Formula	Case	Functional	Remark	Frequency of the a-polarised soft phonon [1/cm]	Frequency of the b-polarised soft phonon [1/cm]	ω_soft (E ∥ c) [1/cm]	Soft-mode fraction of the ionic dielectric constant along a	Proportion of the ionic dielectric response along b arising from the soft phonon	Relative contribution of the soft mode to the lattice dielectric constant along c
perovskite BaTiO3 with 1 La and 1 K for Ba per 8 formula units	most favorable arrangement found, cell and ions relaxed, space group Cm (No. 8), referred to pseudo-cubic axes a ≤ b ≤ c	DFT-PBEsol	the same calculation in r2SCAN+rVV10 missed its lab check; the cell is polar, so this may be a frozen ferroelectric's response	148	148	75	0.18	0.18	0.19